PBEsol gives a cubic Cu(110) slab [Fm3̄m, No. 225] (7.6 Å film) an electronic density of states near the Fermi level (within about 0.2 eV) of 0.344 states/eV per atom.

r2SCAN predicts that a rhombohedral TaTiCN(112̄0) slab [R3m, No. 160] (4.6 Å film) has an electronic density of states near the Fermi level (within about 0.2 eV) of 0.451 states/eV per atom.

PBE predicts that a B1 TaC(110) slab (7.9 Å film) has an electronic density of states near the Fermi level (within about 0.2 eV) of 0.439 states/eV per atom.

PBEsol gives a C54 TiSi₂(100) slab (6.0 Å film) an electronic density of states near the Fermi level (within about 0.2 eV) of 0.693 states/eV per atom.

RPBE predicts that a cubic Al₂CoIr(110) slab [Fm3̄m, No. 225] (4.1 Å film) has an electronic density of states near the Fermi level (within about 0.2 eV) of 1.139 states/eV per atom.

PBEsol predicts that a tetragonal InTi(110) slab [P4/mmm, No. 123] (10.5 Å film) has an electronic density of states near the Fermi level (within about 0.2 eV) of 0.989 states/eV per atom.

LDA gives the (100) surface of Au3Bi [Pmmn] (11.6 Å film) (remark: doubtful) an electronic density of states near the Fermi level (within about 0.2 eV) of 0.376 states/eV per atom.

PW91 predicts that a tetragonal WSi₂(001) slab (15.6 Å film) has an electronic density of states near the Fermi level (within about 0.2 eV) of 0.361 states/eV per atom.

PBE predicts that a monoclinic ZrGeSi(001) slab [C2/c, No. 15] (6.8 Å film) has an electronic density of states near the Fermi level (within about 0.2 eV) of 0.716 states/eV per atom.

PW91 gives a monoclinic TiGeSi(001) slab [C2/c, No. 15] (4.4 Å film) an electronic density of states near the Fermi level (within about 0.2 eV) of 0.714 states/eV per atom.

PBE+D3(BJ) predicts that a 2D slab of monoclinic TaHf₃S₃Se₅ [Pm, No. 6] (2 layers) has an electronic density of states near the Fermi level (within about 0.2 eV) of 0.285 states/eV per atom.

PBEsol gives a trigonal Ta₂HfC₃(101̄0) slab [P3̄m1, No. 164] (11.0 Å film) an electronic density of states near the Fermi level (within about 0.2 eV) of 0.288 states/eV per atom.

revPBE predicts that a hexagonal InMg₅(101̄0) slab [P6̄2m, No. 189] (19.2 Å film) has an electronic density of states near the Fermi level (within about 0.2 eV) of 0.413 states/eV per atom.

PBE predicts that a tetragonal TiWO₄(100) slab [I4̄m2, No. 119] (7.9 Å film) has an electronic density of states near the Fermi level (within about 0.2 eV) of 0.146 states/eV per atom.

PBEsol predicts that a cubic PtSrSi(001) slab [P2₁3, No. 198] (9.7 Å film) has an electronic density of states near the Fermi level (within about 0.2 eV) of 0.530 states/eV per atom.

RPBE predicts that an orthorhombic MnLaSi₂(001) slab [Cmcm, No. 63] (8.1 Å film) has an electronic density of states near the Fermi level (within about 0.2 eV) of 0.638 states/eV per atom, a spin polarisation near the Fermi level of -10.05 % and a largest atomic spin magnetic moment of 3.119 Bohr magnetons.